Calculated properties

compound  space group  case  theory  remark  result
HCN adsorbed on Al-terminated θ-CuAl2(001)  -  -  r2SCAN+rVV10//rev-vdW-DF2  the same calculation in rev-vdW-DF2 missed its lab check; the surface itself rearranges  adsorption energy (negative values indicate binding) -1.72 eV; formation energy referenced to gas-phase CH₄, NH₃ and H₂ 1.87 eV
clean RuAl(110) surface  -  O atom (bonded to 2 Al and 2 Ru of the surface) of reacted NO (split into N (on Al and Ru) and O (on Al and Ru)), coverage 1.00 per nm²  PBEsol ΔSCF on r2SCAN+rVV10 geometries  not checked against measurements; other products may be lower  XPS chemical shift of O 1s vs. O bonded to 2 H in H₂O(g) (adsorbate-free surface work function added) -5.30 eV
NH₂/NH-terminated a-Si₃N₄ (4.3 NH₂ nm⁻², 4.3 NH nm⁻²)  -  surface Si atom (bonded to 3 N, and to O of the adsorbate; 2.2 Å below the adsorbate-free surface's top heavy atom) beside reacted MeCHO (inserted into a surface Si-N bond), coverage 0.86 per nm²  r2SCAN on r2SCAN+rVV10 geometries  one small patch, and a learned potential made the glass; the surface is metastable, as it has a lower form; other products may be lower  ground-state partial charge on Si from Bader analysis 3.11 e; Q_Bader of Si (final state, incl. core-hole charge) 3.13 e
isolated neutral He–Ba diatomic system  -  lowest electronic state found, head-on collision, by centre-of-mass energy  scalar-relativistic ωB97M-V  not checked against measurements  turning-point distance for a collision energy of 1000 eV 0.2951 Å; turning-point distance for a collision energy of 3000 eV 0.1714 Å
dissociative electron ionisation of isolated MoH₂Cl₂ to MoH₂Cl⁺ + Cl + 2e⁻ (cation rearranged)  -  -  r2SCAN-D4//ωB97X-D3(BJ)  not checked against measurements  thermodynamic threshold energy at 0 K 12.31 eV
hydrogenated amorphous silicon nitride (SiN:H) with 20% H (modelled as Si44N62H26)  -  one NO molecule, at one cell's lowest site, centred 2.8 Å from the nearest atom of the undisturbed glass, closest contact N to H 2.39 Å, at rest  r2SCAN+rVV10  the glass is a bond-switching model; the search can miss sites where the gas takes an electron or reacts  harmonic wavenumber ν̃ of the highest-frequency guest mode in a rigid glass matrix 1930 cm-1; ω_harm of the guest (2nd highest mode, fixed host) 180 cm-1; 3rd highest harmonic vibrational wavenumber of the guest in the rigid glass 110 cm-1; 4th highest harmonic vibrational wavenumber of the guest in the rigid glass 90 cm-1; 5th highest harmonic vibrational wavenumber of the guest in the rigid glass 50 cm-1
bare Mo(110) slab  -  Mo(CO)6 adsorbed on a full inhibitor layer of 2,2,6,6-tetramethyl-3,5-heptanedione (enol) (bound by Hthd → C11H19O2* + ½ H2; 1.3 per nm²), 1.54 nm² cell, gas at 10 Pa  transition-state theory on rev-vdW-DF2//r2SCAN+rVV10  not checked against measurements; it binds more strongly between the inhibitors; with estimated vibrations  common logarithm of the fraction of sites occupied by the intact molecule at equilibrium at 250 °C, disregarding reactions -11.4
monoclinic zirconium dioxide  -  F-H pair (Fᵢ–Hᵢ), charge -1, spin 1/2, about C1 symmetry, nucleus: Zr with 7 O at 2.11 to 2.30 Å and 1 H at 2.43 Å, with the most spin  DD-PBE0 on HSE06 geometries  hardly checked against measurements for such a metal; this charge is never the stable one; much of the isotropic part may be the PAW potential's error; the isotropic part is numerically unsure by about 3 MHz; the orbital term is left out, and may be large; the isotropic part lacks core polarization  ⁹¹Zr isotropic hyperfine coupling constant 69.2 MHz
platinum  Fm3̄m, #225  three-layer twin on (111), both faces together  r²SCAN  rough  dilatation normal to the fault plane 0.08 Å
gas-phase dissociative electron attachment e⁻ + ZrCl(OMe)3 → Zr(OMe)3 + Cl⁻  -  -  r2SCAN-D4//ωB97X-D3(BJ)  not checked against measurements  thermodynamic threshold energy at 0 K 1.60 eV
wurtzite gallium(III) nitride  P6₃mc, #186  Ir in an interstitial position (Irᵢ), net spin 0 μB at charge +1 and 1 μB at charge 0  HISS + one-dimensional multiphonon theory with HSE06 coupling  a lower electronic state was found; depends on where the coupling is taken; such values missed their lab check badly, and real capture can be far faster  σp(T = 300 K) for direct multiphonon capture of a hole at a defect of charge 0 2.1e-21 cm²
an N vacancy near the interface of Si3N4 on Si(001)  -  2.4 Å into the amorphous Si3N4 from interface 1, at a site bonded to 3 Si, Fermi level at the VBM of Si, against N2 molecules  HSE  one site in one model; includes a wider rearrangement of the stack; not converged with the cell's size; not checked against measurements  E_f (q = +1) 2.81 eV
amorphous In-Ga-Zn oxide (In:Ga:Zn = 1:1:2)  -  O atom (bonded to 1 In, 1 Ga and 1 Zn at 1.81 to 2.13 Å), defect-free, quenched sample 2  HSE06 on r2SCAN geometries  such values missed their lab check; a learned potential made the glass  nuclear quadrupole coupling constant C_Q of ¹⁷O 4.21 MHz
ordered Hf₀.₅Zr₀.₅O₂  Cmmm, #65  Si in an interstitial position (Siᵢ)  r2SCAN with HSE06 band edges  a lower state may be missing; such peaks were too low in GaN  emission peak energy for radiative hole capture in charge state -2 3.12 eV
Zn₀.₆₇Mg₀.₃₃O with 12.5% cation-site Ga doping compensated by 6.25% cation-site vacancies in the layered-hexagonal (h-BN-type) phase, layers held planar  -  stress-free, one quasi-random Zn23Mg16Ga6O48 cell  HSE06 on r2SCAN+rVV10 geometries  not checked against measurements  VBM position with the wurtzite VBM as zero, anion-aligned 0.19 eV; shift of the conduction band minimum from its wurtzite-phase value, referenced to the anions 0.10 eV
amorphous InGaZnO4 of low density (5.24 g/cm³)  -  O atom (bonded to 2 In and 1 Zn at 1.95 to 2.07 Å), defect-free, quenched sample 6  r2SCAN with semicore states  such values missed their lab check; a learned potential made the glass  nuclear quadrupole coupling constant C_Q of ¹⁷O 4.26 MHz